an adsorbed ruthenium cluster of 6 atoms on the clean Ti-terminated TiN(111) surface (adsorption only, no surface reaction) was studied in RPBE (remark: the same calculation in r2SCAN+rVV10 missed its lab check; a much lower form may have been missed; a larger cell may hold a lower, longer shape; the slab's magnetism may be an artefact; the heaped form may be barely stable, or a saddle), where its energy of the heaped or upright form less the flat-lying form equals 4.76 eV. Within rev-vdW-DF2, a 3-atom Mo cluster on CH3-terminated Si(111), with one CH3 per top-layer Si atom (adsorption only, no surface reaction) (remark: the same calculation in r2SCAN+rVV10 missed its lab check; rests on an intact structure that is metastable against reacting with the surface; the flat form isn't level) is found to have an energy of the heaped or upright form less the flat-lying form of -0.03 eV. Within RPBE, Pt ad-cluster of 3 atoms on W(110) (adsorption only, no surface reaction) (remark: the same calculation in r2SCAN+rVV10 missed its lab check) is found to have an energy of the heaped or upright form less the flat-lying form of 2.28 eV. Nb_2 cluster on monolayer WSe2 (adsorption only, no surface reaction) was studied in GGA-PBEsol (remark: the same calculation in r2SCAN+rVV10 missed its lab check), where its energy of the heaped or upright form less the flat-lying form equals 0.53 eV. Within RPBE, a 4-atom Cu nanocluster on Mo(110) with O occupying threefold hollows in a (2×1) superstructure at 50% of a monolayer (adsorption only, no surface reaction) (remark: the same calculation in r2SCAN+rVV10 missed its lab check; a larger cell may hold a lower, longer shape) is found to have an energy of the heaped or upright form less the flat-lying form of 0.21 eV. Within r2SCAN+rVV10, a 4-atom Ni cluster on the bare ZrN(100) surface (adsorption only, no surface reaction) (remark: this method missed its lab check; the flat form isn't level) is found to have an energy of the heaped or upright form less the flat-lying form of 0.00 eV. Within RPBE, a 3-atom Al cluster on Ru(0001), with a full layer of H in fcc hollows (adsorption only, no surface reaction) (remark: the same calculation in r2SCAN+rVV10 missed its lab check; rests on an intact structure that is metastable against reacting with the surface; the heaped form may be barely stable, or a saddle) is found to have an energy of the heaped or upright form less the flat-lying form of 0.85 eV. a 4-atom Rh cluster on Cu(111) (unreacted with the surface) was studied in GGA-PBEsol (remark: the same calculation in r2SCAN+rVV10 missed its lab check), where its energy of the heaped or upright form less the flat-lying form equals 1.41 eV. Within GGA-PBEsol, a 2-atom Ir cluster on bare wurtzite ZnO(10-10) (unreacted with the surface) (remark: the same calculation in r2SCAN+rVV10 missed its lab check; rests on an intact structure that is metastable against reacting with the surface) is found to have an energy of the heaped or upright form less the flat-lying form of 0.85 eV. Within GGA-PBEsol, Au_6 cluster on α-cristobalite SiO2(101) with 4.9 single silanols per nm² (adsorption only, no surface reaction) (remark: the same calculation in r2SCAN+rVV10 missed its lab check; the flat form isn't level) is found to have an energy of the heaped or upright form less the flat-lying form of -0.52 eV. a 5-atom Au cluster on Rh(111) (unreacted with the surface) was studied in RPBE (remark: the same calculation in r2SCAN+rVV10 missed its lab check; a larger cell may hold a lower, longer shape), where its energy of the heaped or upright form less the flat-lying form equals 0.37 eV. Within r2SCAN+rVV10, a 4-atom Pt cluster on the bare GaN(10-10) surface (adsorption only, no surface reaction) (remark: this method missed its lab check) is found to have an energy of the heaped or upright form less the flat-lying form of 0.16 eV. Cu_n (n = 3) on a fluorinated α-Al2O3(0001) slab with 15.3 bridging F per nm² (adsorption only, no surface reaction) was studied in GGA-PBEsol (remark: the same calculation in r2SCAN+rVV10 missed its lab check), where its energy of the heaped or upright form less the flat-lying form equals -0.17 eV. a 4-atom Ir cluster on bare WC(0001), ending in W (unreacted with the surface) was studied in GGA-PBEsol (remark: the same calculation in r2SCAN+rVV10 missed its lab check; a larger cell may hold a lower, longer shape), where its energy of the heaped or upright form less the flat-lying form equals 3.00 eV. a 2-atom Au cluster on a free monolayer of MoS2, with one top S in 16 missing (unreacted with the surface) was studied in HSE06+D3(BJ)//r2SCAN+rVV10 (remark: the same calculation in r2SCAN+rVV10 missed its lab check; only one of the forms has an atom in the vacancy), where its energy of the heaped or upright form less the flat-lying form equals -2.02 eV. Within r2SCAN+rVV10, a supported Co_3 cluster on θ-TaN(0001) terminated by a complete NH layer at the next N positions (adsorption only, no surface reaction) (remark: this method missed its lab check; the program warned about an electronic state; the slab's magnetism may be an artefact; an idealized termination) is found to have an energy of the heaped or upright form less the flat-lying form of 0.82 eV. Within GGA-PBEsol, Fe_4/graphene (adsorption only, no surface reaction) (remark: the same calculation in r2SCAN+rVV10 missed its lab check) is found to have an energy of the heaped or upright form less the flat-lying form of -1.16 eV. a cluster of 4 Cu atoms on Si0.5Ge0.5(100)-2×1 whose dimer atoms are all singly H-terminated (adsorption only, no surface reaction) was studied in rev-vdW-DF2 (remark: the same calculation in r2SCAN+rVV10 missed its lab check; an atom lies within the surface; rests on an intact structure that is metastable against reacting with the surface; the flat form isn't level), where its energy of the heaped or upright form less the flat-lying form equals 0.15 eV. Au_5/m-HfO2(-111) (clean surface) (adsorption only, no surface reaction) was studied in rev-vdW-DF2 (remark: the same calculation in r2SCAN+rVV10 missed its lab check; rests on an intact structure that is metastable against reacting with the surface), where its energy of the heaped or upright form less the flat-lying form equals -0.06 eV. Within RPBE, In ad-cluster of 4 atoms on Co(0001) (adsorption only, no surface reaction) (remark: the same calculation in r2SCAN+rVV10 missed its lab check) is found to have an energy of the heaped or upright form less the flat-lying form of 0.63 eV. Within GGA-PBEsol, a 2-atom Ir cluster on bare α-MoO3(010) (unreacted with the surface) (remark: the same calculation in r2SCAN+rVV10 missed its lab check; an atom lies within the surface) is found to have an energy of the heaped or upright form less the flat-lying form of 1.88 eV. Within rev-vdW-DF2, a 4-atom Ta cluster on the bare MgO(100) surface (adsorption only, no surface reaction) (remark: the same calculation in r2SCAN+rVV10 missed its lab check) is found to have an energy of the heaped or upright form less the flat-lying form of 0.83 eV. Within RPBE, a 5-atom Cu cluster on the bare TiC(100) surface (adsorption only, no surface reaction) (remark: the same calculation in r2SCAN+rVV10 missed its lab check) is found to have an energy of the heaped or upright form less the flat-lying form of -0.27 eV. Within RPBE, a 4-atom Mo cluster on bare tetragonal W2N(001), of the β-Mo2N type (unreacted with the surface) (remark: the same calculation in r2SCAN+rVV10 missed its lab check; rests on an intact structure that is metastable against reacting with the surface; the surface is metastable, as it has a lower form) is found to have an energy of the heaped or upright form less the flat-lying form of 1.27 eV.